When ordered Sc0.25Al0.75N [P3m1, trigonal] (external pressure of 8 GPa) is calculated with PBEsol, the hole mass (harmonic mean over directions) is 1.261 m_e.

We ran PBE on HfSn3S8 [R-3m, rhombohedral] and found that its hole mass (harmonic mean over directions) is 1.042 m_e.

We ran r²SCAN on ordered Sn0.25Ge0.75Te [Cm, monoclinic] (-1.5% equibiaxial strain in (001), other strain components zero) and found that its hole mass (harmonic mean over directions) is 0.145 m_e.

We ran PBE on MgZn5O6 [Cm, monoclinic] and found that its hole mass (harmonic mean over directions) is 0.586 m_e.

We ran GFN1-xTB (tight binding) on WMoS3Se [Cm, monoclinic] (-3% (100) biaxial strain) and found that its hole mass (harmonic mean over directions) is 1.701 m_e.

We ran PBEsol on Bi4NO4I [C2/m, monoclinic] and found that its hole mass (harmonic mean over directions) is 1.010 m_e.

We ran rVV10 on ordered Sn0.625Ge0.375O [Cm, monoclinic] (remark: doubtful) and found that its hole mass (harmonic mean over directions) is 3.179 m_e.

When ferroelectric LiTaO3 [R3c, rhombohedral] (+1.5% uniaxial deformation along [11-20], cell otherwise fixed) is calculated with r²SCAN (remark: doubtful), the hole mass (harmonic mean over directions) is 2.140 m_e.

We ran AM05 on Li2NbBiO6 [R3] and found that its hole mass (harmonic mean over directions) is 2.203 m_e.

When PbMgSeTe [P3m1, trigonal] is calculated with LDA, the hole mass (harmonic mean over directions) is 0.379 m_e.

We ran rVV10 on ScGe2SbSe5 [P3m1, trigonal] and found that its hole mass (harmonic mean over directions) is 0.785 m_e.

We ran PBEsol on Ba2TiPbO6 [Amm2] (-3% uniaxial strain along [100]) and found that its hole mass (harmonic mean over directions) is 1.262 m_e, its energy relative to the unstrained cell is 7.425 meV/atom and its uniaxial stress, positive in tension is -5.379 GPa.

We ran PBEsol on Cs2SiCl2F4 [I4/mmm] (+1% biaxial strain in the (110) plane) and found that its hole mass (harmonic mean over directions) is 2.142 m_e, its energy relative to the unstrained cell is -0.054 meV/atom and its mean in-plane stress, positive in tension is 0.166 GPa.

We ran PBE+D3 on ordered Ga0.75Al0.25N [Pm, monoclinic] (-1% (001) biaxial strain) and found that its hole mass (harmonic mean over directions) is 0.541 m_e, its energy relative to the unstrained cell is 2.571 meV/atom and its mean in-plane stress, positive in tension is -3.690 GPa.

We ran r²SCAN on t-ZrO2 (external pressure of 5 GPa) (remark: doubtful) and found that its hole mass (harmonic mean over directions) is 1.570 m_e.

We ran mBJ on Cs3Bi [Fm-3m] and found that its hole mass (harmonic mean over directions) is 0.909 m_e.

We ran r2SCAN+rVV10 on Sr3HfTi2O9 [P4/mmm, tetragonal] (+2.4% axial strain in the [001] direction) and found that its hole mass (harmonic mean over directions) is 1.642 m_e.

We ran PBE on CaSi6N8 [Imm2, orthorhombic] and found that its hole mass (harmonic mean over directions) is 1.542 m_e.

When SiO2 [Ima2, orthorhombic] (+1.5% (001) biaxial strain) is calculated with revPBE+D3 (remark: doubtful: it relaxed to a cell whose proportions differ from the given one's by over 8%), the hole mass (harmonic mean over directions) is 3.247 m_e, the energy relative to the unstrained cell is 3.659 meV/atom and the mean in-plane stress, positive in tension is 2.266 GPa.

We ran r²SCAN on ordered Mg0.4Zn0.6O [R-3m, rhombohedral] (external pressure of 9 GPa) and found that its hole mass (harmonic mean over directions) is 1.226 m_e.

We ran PBEsol on Zn2Al2O5 [P6_3/mmc, hexagonal] and found that its hole mass (harmonic mean over directions) is 1.139 m_e.

We ran BLYP on ordered Si0.5Ge2.5N4 [Pm, monoclinic] (+1.5% (010) biaxial strain) (remark: doubtful) and found that its hole mass (harmonic mean over directions) is 3.101 m_e.

When In3Ga2AlP6 [P3m1] is calculated with PBEsol, the hole mass (harmonic mean over directions) is 0.243 m_e.

When In4Al2P3As3 [P3m1, trigonal] is calculated with PBE, the hole mass (harmonic mean over directions) is 0.120 m_e, the shear modulus (Hill average) is 31.49 GPa, the Young's modulus (Hill average) is 80.32 GPa, the elastic constant C11 is 104.4 GPa and the elastic constant C12 is 41.33 GPa.

When ZrGeSi2O8 [P3, trigonal] (external pressure of 4 GPa) is calculated with GLLB-SC (remark: doubtful), the hole mass (harmonic mean over directions) is 3.747 m_e.

When ordered W0.5Mo0.5S2 [P-6m2, hexagonal] (+0.5% (0001) biaxial strain) is calculated with PBE, the hole mass (harmonic mean over directions) is 0.659 m_e.

When Pb2HfZrO6 [Fm-3m, cubic] is calculated with mBJ, the hole mass (harmonic mean over directions) is 0.594 m_e.

We ran LDA on Ge6SeTe5 [Cm, monoclinic] and found that its hole mass (harmonic mean over directions) is 0.145 m_e, its shear modulus (Hill average) is 32.98 GPa, its Young's modulus (Hill average) is 79.84 GPa, its Poisson's ratio (Hill average) is 0.211 and its longitudinal speed of sound in a polycrystal is 3.781 km/s.

When Sn2SbS2Cl3 [Cmc21] is calculated with PBE, the hole mass (harmonic mean over directions) is 2.360 m_e.

When WMoO6 [P4/n] (-0.75% uniaxial strain along [100]) is calculated with PBE (remark: doubtful), the hole mass (harmonic mean over directions) is 4.648 m_e.

We ran AM05 on a two-dimensional structure of VReS4 (-2% equibiaxial in-plane strain) (remark: doubtful) and found that its hole mass (harmonic mean over directions) is 1.306 m_e.

We ran PBEsol on InScGaAlO6 [R3] (-0.75% uniaxial strain along [0001]) (remark: doubtful) and found that its hole mass (harmonic mean over directions) is 2.241 m_e.